Computed values

At the ωB97M-V//r²SCAN+rVV10 level, the reaction Fe* + 3 F* + 3 CH4(g) → Fe vacancy + Fe(CH3)3(g) + 3 HF(g) at a top Fe atom (originally bonded to 5 F) on FeF3(01-12) at its fivefold site (1.33 nm² cell) (remark: r2SCAN+rVV10 missed its lab check on which materials etch) shows an overall reaction energy per atom removed of 9.36 eV.
At the rev-vdW-DF2 level, the breakup of surface-bound Rh(CH2CHCH2)(CO)2 into adsorbed Rh(CO)2 and CH2CHCH2 fragments on the (111) face of rhodium already carrying 6.0 NH per square nanometer (lateral cell area: 1.01 nm²) (remark: this method missed its lab check on clean surfaces' barriers; the barrier may be too high, as the path starts above the reactants' lowest state; the layer rearranges into a higher form than its reference, and a lower one may exist; DFT didn't follow the whole path) shows a transition-state energy referenced to the vapor-phase reactant of -1.06 eV and a change in apparent activation energy relative to the clean surface, both measured from the gas phase of 1.68 eV.
According to r²SCAN+rVV10, the reaction Si-O + H2S → Si-SH + H-O of one molecule with one Si-O bond in CH2-bridged OSG (SiCOH) with CH2 at 25% of the bridging sites (modeled as Si32C16O48H32) (in the product state for one 1.64 Å bond selected for its low-energy transition state, attacked Si coordinated to 3 O and 1 C, leaving O to 2 Si at 135° to that bond) (remark: the glass is a bond-switching model) has a distance between the attacked Si and the leaving O of 3.91 Å, a separation between the Si under attack and the incoming molecule's S of 2.16 Å, a S–H distance (S from the molecule, H the transferred atom) of 2.21 Å and an internuclear distance r from the migrating H to the leaving-group O of 0.97 Å.
According to r²SCAN+rVV10//rev-vdW-DF2, TiI4 adsorbed on Al-terminated Al3Ti(110) precovered with 17.9 Ti per nm² (1.4 nm² cell) (remark: the same calculation in rev-vdW-DF2 missed its lab check on clean surfaces; may include the slab's own magnetism; the program warned about an electronic state; it may split as it lands) has an adsorption energy (negative values indicate binding) of -7.64 eV and a shift in adsorption energy vs. the clean surface (positive if weaker) of -4.97 eV.
At the r²SCAN+rVV10 on r²SCAN geometries level, Ag_i in amorphous Al3O3N (+2 charge state, Fermi level at the middle of the gap, averaged over supercells using the most stable site in each) (remark: not checked against measurements; a learned potential made the glass; charge or spin leaves the guest in some cells) shows a dissolution energy relative to bulk Ag of 3.15 eV and an E_sol (ref. free Ag atom) of -0.02 eV.
According to PBEsol (partly with r²SCAN force constants) + T-matrix, interstitial Na in zinc-blende GaAs (F-43m) (charge +1) (remark: not checked against measurements; the defect's scattering is probably a little low; a charged defect's resonance can depend on the cell's size) has a f_res,min from the phonon scattering phase shifts, sharp or broad resonance of 3.4 THz.
At the r²SCAN ΔSCF on r²SCAN+rVV10 geometries level, an N atom (in C6H18N3Ta; bonded to 2 C and Ta; one of 3 alike) of the adsorbed product of the step O-H* + O-Ta(NMe2)4* → (O)2Ta(NMe2)3* + HNMe2 (earlier: Ta(NMe2)5 binds at O-H and loses NMe2 as HNMe2) on amorphous Ta2O5 with 4.7 OH per nm² (coverage 0.79 per nm²) (remark: not checked against measurements; one small patch, and a learned potential made the glass; the surface is metastable, as it has a lower form; the product may have lower forms) shows a N 1s BE shift, ref. N bonded to 2 C and Ta in gaseous Ta(NMe2)5, averaged over 5 such atoms of 0.75 eV, an initial-state N 1s chemical shift relative to N bonded to 2 C and Ta in gaseous PDMAT, averaged over 5 such sites of 1.56 eV and a relaxation contribution to the N 1s BE shift relative to N bonded to 2 C and Ta in the free Ta(NMe2)5 molecule, a mean over 5 such atoms of -0.81 eV.
According to HSE06 on r²SCAN geometries, a Zn atom (bonded to 5 O; to 4 O without the defect; 2.58 Å from the defect) at an O vacancy (charge +2; the missing O was bonded to 2 In, 1 Ga and 1 Zn; nearest metals In at 2.1 Å, Ga at 2.2 Å, In at 2.3 Å, Zn at 2.6 Å and In at 3.2 Å) in amorphous mixed oxide of indium, gallium and zinc in the atomic proportions 2:3:1 (remark: such values missed their lab check; a learned potential made the glass) has a ⁶⁷Zn quadrupole coupling constant (C_Q) of 14.4 MHz.
At the r2SCAN meta-GGA level, selenium substituting for oxygen (Se_O) in C-type scandium oxide shows a dNN(Se–Sc) at q = 0 of 2.38 Å, a displacement of Se from the lattice site in charge state 0 of 0.39 Å, a dNN(Se–Sc) at q = -2 of 2.38 Å and a displacement of Se from the lattice site in charge state -2 of 0.37 Å.
At the r²SCAN molecular dynamics level, the recoil ejection of AlF from the surface of α-Al2O3(0001), initially bare, with O replaced by 2 F at 5.1 per nm² (E_kick = 16.07 eV away from the surface along its normal, on AlF as a whole incl. bridging ligands, single run, 2 Al-O, 2 Al-F and 1 F-Al anchoring bonds, Al 1.70 Å below the topmost atom, 1.37 nm² cell, 0 K, fragment tracked as kicked atoms with attached ligands, dissociated ones removed) shows a kinetic energy associated with the fragment's normal velocity at 6.69 fs of 13.28 eV, a kinetic energy associated with the fragment's normal velocity at 14.1 fs of 8.44 eV, a kinetic energy associated with the fragment's normal velocity at 24.62 fs of 4.96 eV, a kinetic energy associated with the fragment's normal velocity at 35.84 fs of 3.63 eV, a kinetic energy associated with the fragment's normal velocity at 49.77 fs of 3.20 eV and a kinetic energy associated with the fragment's normal velocity at 63.32 fs of 2.98 eV.
According to rev-vdW-DF2//r²SCAN+rVV10, the etch step (*Ge)3GeBr + HF(g) → (*Ge)2GeBrF + *GeH (HF breaking the Ge-Ge back bond) on Ge(111), with one H on each top Ge atom (1.25 nm² cell) (remark: r2SCAN+rVV10 missed its lab check on barriers) has an intrinsic barrier from the adsorbed state of 2.17 eV, a ΔETS (relative to the separated reactants) of 1.90 eV and a reverse activation barrier, Ea,rev of 1.25 eV.
At the r²SCAN+rVV10 level, the band of the O-H stretch of OH bonded to Si (2 modes per cell) at the reacting site before the step O-H* + HfCl4 → O-HfCl3* + HCl on α-cristobalite SiO2(101) surface with 2.4 trimethylsiloxy and 2.4 OH groups per nm² (A_cell = 1.6 nm²) (remark: such values missed their lab check in r2SCAN+rVV10; one of several forms of this termination) shows a harmonic wave number of the lowest-energy mode in the band of 3788 1/cm and a highest harmonic frequency in the band of 3801 1/cm.
At the r2SCAN meta-GGA level, an extra Ag atom in hydrogenated amorphous carbon (a-C:H) with 36% H (charge +1, mean over cells) (remark: the glass is a bond-switching model) shows a Bader charge of silver (Ag) at the saddle point of the diffusion hop of 0.57 e, a total magnetisation at the diffusion saddle point of 0.0 Bohr magnetons, a closest-atom distance from Ag in the transition-state configuration for migration of 2.08 Å and a strain energy of the glass at the transition state of migration of 0.15 eV.
At the HSE06 hybrid DFT level, V_Al near the interface of coherently strained Al0.25Ga0.75N on GaN(0001) (Al0.25Ga0.75N side, 1.6 Å from interface 1, adjacent GaN (0001) with Ga polarity, 4 N bonded site) (remark: one site in one model; the defect moves or rebonds away from this site; this method missed its lab check) shows an isotropic N-14 hyperfine coupling constant of the atom with the largest spin density, charge state +4 of 33.8 MHz.
At the r2SCAN meta-GGA level, an In atom (bonded to 5 O; 2.12 Å from the defect) at an O vacancy holding one H (charge +1; as H on metal; the missing O was bonded to 2 In and 2 Zn; nearest metals Zn at 1.8 Å, Zn at 2.0 Å, In at 2.1 Å, In at 3.0 Å and In at 3.7 Å) in amorphous ternary oxide containing indium and zinc in a mole ratio of 2 to 1 (remark: such values missed their lab check, which had only other elements; a learned potential made the glass; includes a lasting rearrangement of the glass) shows a C_Q(¹¹⁵In) of -204 MHz and a quadrupolar asymmetry parameter ηQ of 0.81.
At the ωB97M-V//ωB97X-D3(BJ) level, the silyl-transfer reaction ScCl3 + Si2Cl6 → Sc(SiCl3)Cl2 + SiCl4 in the gas phase (remark: not checked against measurements; an atom bridges the metal and another atom in the product) shows a ΔH_rxn at 298 K of 51.5 kJ mol⁻¹, a reaction Gibbs free energy (T = 100 °C, p = 1 bar) of 48.7 kJ mol⁻¹, a reaction Gibbs free energy (T = 200 °C, p = 1 bar) of 47.6 kJ mol⁻¹, a reaction Gibbs free energy (T = 300 °C, p = 1 bar) of 46.4 kJ mol⁻¹ and a reaction Gibbs free energy (T = 400 °C, p = 1 bar) of 45.2 kJ mol⁻¹.
According to r2SCAN meta-GGA, an O vacancy near the interface of GeO2 on Ge(111) (2.3 Å into the amorphous GeO2 from interface 1, at a site bonded to 2 Ge, Fermi level at the VBM of Ge, against O2 molecules) (remark: one site in one model; not checked against measurements) has a formation energy, charge state +2 of 4.69 eV, a formation energy, charge state +1 of 4.08 eV and a formation energy, charge state 0 of 3.01 eV.
According to harmonic transition-state theory on RPBE//rev-vdW-DF2, the splitting of surface-bound CH3C into surface-bound CH2C and one hydrogen adatom on the nickel/silicon-terminated (010) face of NiSi (b the shortest axis, c the longest) has a log10 of the rate constant of the forward reaction in s⁻¹ at 200 °C of 5.9, a log10 of the rate constant of the forward reaction in s⁻¹ at 300 °C of 7.0, a log10 of the rate constant of the forward reaction in s⁻¹ at 400 °C of 7.8 and a log10 of the reverse rate constant in s⁻¹ at 300 °C, per site at unit coverages of 6.4.
According to r2SCAN meta-GGA, F on S's site next to O on S's site in 2H-MoS2 (P63/mmc) (2H polytype, at the measured lattice, charge 0, Cs symmetry, atom: the defect's O, with 3 Mo and 1 F as neighbours) has a maximum eigenvalue of the atom's 3×3 on-site Hessian block (all other atoms frozen) of 14.5 eV/Å², a second-largest eigenvalue of the single-atom Hessian (all other atoms frozen) of 14.0 eV/Å² and an on-site force constant along the softest direction (all other atoms fixed) of 13.8 eV/Å².
At the r²SCAN+rVV10 level, a single copper adatom at an A-type step, with its square microfacet, on Hf(0001) (remark: this method missed its lab check on barriers; the slab's magnetism may be an artefact) shows an upper-terrace diffusion barrier (hopping) of 0.135 eV, an Ea for hopping along the step foot of 0.452 eV, an E_hop for descent over the step (from the upper edge) of 0.721 eV, an Ehrlich–Schwoebel barrier for hopping (step-descent saddle energy minus terrace saddle energy) of 0.639 eV, a step-descent barrier by exchange, from the upper step edge of 0.899 eV and an ES barrier for descent by exchange, E_saddle(step) − E_saddle(terrace) of 0.816 eV.
At the level of a mean-field microkinetic model on optB88-vdW//rev-vdW-DF2 (worse than guessing on published processes), thermal ALD of nickel on Ni(111) from Ni(1-dimethylamino-2-propoxide)2 with SiH4 as co-reactant (doses: 10 Pa for 2 s then 100 Pa for 10 s, with 5 s purges, dmap: 1-dimethylamino-2-propoxide) (remark: this model missed its lab check; the model has no sink for the precursor's carbon, so any that stays limits growth; unlimited, CVD-like growth from an endless supply of gas, with solid Si favoured) shows a net Ni atom uptake per ALD cycle at 400 °C of 12 atoms/nm².
According to PBEsol ΔSCF on r²SCAN+rVV10 geometries, a C atom (bonded to 2 H, C and Ga; C-C 1.53 Å, C-Ga 2.05 Å; one of 2 alike) of intact adsorbed GaEt3 on pristine cobalt (0001) substrate (coverage 1.19 × 10¹⁴ cm⁻²) (remark: its lab check passed, but had no case like this; at best metastable, as a reacted form is lower) has a C 1s BE (vs. EF, one-point calibration to experiment) of 283.27 eV.
According to binary-encounter-Bethe (BEB) theory on G0W0 levels//ωB97X-D3(BJ), gaseous As(iPr)Cl2 (name: dichloro(isopropyl)arsine) (remark: not checked against measurements) has a total electron-impact ionization cross section Q_ion(70 eV) of 19.6 Å², a total electron-impact ionization cross section Q_ion(100 eV) of 18.7 Å², a total electron-impact ionization cross section Q_ion(200 eV) of 14.3 Å², a total electron-impact ionization cross section Q_ion(500 eV) of 8.18 Å² and a total electron-impact ionization cross section Q_ion(1000 eV) of 4.90 Å².
At the HSE06-D3(BJ) on r²SCAN+rVV10 geometries level, a parallel bilayer of MgCl2 on GaS in AbbA AbC stacking (sites lettered from the bottom, anions in capitals, strained to a common lattice) (remark: not checked against measurements; sensitive to the layer spacing, which this method didn't relax) shows an energy difference from the AbbA BcA-stacked bilayer of 65.91 meV per unit cell.
At the ωB97M-V/SMD//B3LYP-D4 with no outer waters and a literature proton hydration energy level, H⁺ release from aqueous [Pb(HSO4)(H2O)5]⁺ yielding dissolved [Pb(SO4)(H2O)3] plus 2 H2O (ligand, in any protonation state: sulfate) (remark: this method missed its lab check; the method's mean absolute error on like measurements is 4.1 log units) shows a −log Ka at 25 °C of -5.3 and a standard reaction free energy ΔG° at 25 °C of -30.4 kJ mol⁻¹.
According to r²SCAN+rVV10, isolated Nb atom on substrate-free single-layer h-BN with a 21.8° misorientation tilt boundary of pentagons and heptagons having homonuclear N-N bonds (adsorbed from above, 96-atom sheet supercell) (remark: the cell has a second, opposite boundary) has an energy of the highest occupied state referenced to the atom-side vacuum level of -3.58 eV and an ε_LUMO relative to E_vac on the atom's side of -2.19 eV.
According to BEEF-vdW on rescaled rev-vdW-DF2 geometries, Sn substituting for one Ru atom at a depth of 0.3 Å in Ru(10-11) (remark: the same calculation in rev-vdW-DF2 missed its lab check on pure metals) has a substitution energy referenced to solid α-Sn and solid Ru of -1.41 eV and a segregation energy E_seg with respect to the same type of site at a depth of 4.4 Å (negative if this site is favoured) of -2.09 eV.
At the PBEsol on HSE06 geometries level, a defect pair of aluminum substituting for gallium and magnesium substituting for gallium (Al_Ga–Mg_Ga) in beta-gallium oxide (C2/m) (charge 0, spin 1/2, on the Ga site with 6 O at a mean 2.00 Å and the Ga site with 6 O at a mean 2.00 Å, about C1 symmetry, nucleus: Ga with 4 O at 1.81 to 1.93 Å, 1.93 Å from the atom with the most spin) (remark: the isotropic part lacks core polarization) shows an isotropic hyperfine parameter a(⁶⁹Ga) of -54.6 MHz and a dipolar hyperfine coupling T(⁶⁹Ga) (A∥ = A_iso + 2T) of 1.81 MHz.
According to LAK on r²SCAN geometries, a Zn atom (bonded to 4 O; 3.03 Å from the defect) at an O vacancy (charge 0; the missing O was bonded to 2 In and 1 Zn; nearest metals In at 2.0 Å, Zn at 2.3 Å, In at 2.6 Å, Zn at 2.6 Å and In at 3.0 Å) in amorphous mixed oxide of indium, gallium and zinc in the atomic proportions 2:1:3 (remark: such values missed their lab check; a learned potential made the glass; it may ionize in a larger cell) has a ⁶⁷Zn quadrupole coupling constant (C_Q) of 19.7 MHz.
According to r²SCAN+rVV10, the reaction O-H* + SiH(NMe2)3 → O-SiH(NMe2)2* + HNMe2 (first ligand exchange) on hydroxylated wurtzite-structure ZnO(10-10) slab with 3.0 on-top OH, 3.0 bridging OH and 3.0 H2O per nm² (lateral cell area of 1.34 nm²) (remark: not checked against measurements) has an adsorption energy before reaction (negative if bound) of -0.86 eV, a ΔE_rxn from the separated reactants to the separated products of -0.38 eV and a reaction energy at the most stable site found, from separated reactants to separated products of -1.16 eV.
According to r2SCAN meta-GGA, Bi-doped ZnO (P63mc, 1.39% of Zn sites substituted, 5.9×10²⁰ cm⁻³) (periodic charge-neutral doping, pristine r2SCAN lattice constants, SOC not included) (remark: the same calculation in HSE06 missed its lab check) has a Burstein–Moss shift of the undoped host at the same electron concentration in the rigid-band approximation of 0.956 eV, a rigid-band electron optical effective mass of the undoped host at equal carrier density of 0.395 m₀ and an unscreened plasma energy of the undoped host in the rigid-band approximation at the same electron concentration of 1.43 eV.
According to r²SCAN+rVV10, the band of the bend of CH bonded to two C and two Mo (mixed with the bend of CH bonded to two C and Mo; C-C stretch of CH bonded to two C and Mo; the 3rd highest in wavenumber of 5 such; one mode per cell) at the reacting site after the step C5H5* → C5H4* + H* (earlier: Cp is adsorbed alone) on pristine Mo(110) slab (A_cell = 1.1 nm²) (remark: not checked against measurements; the product may have lower forms) has a surface-normal component of the infrared intensity per cell of 3.0 km/mol.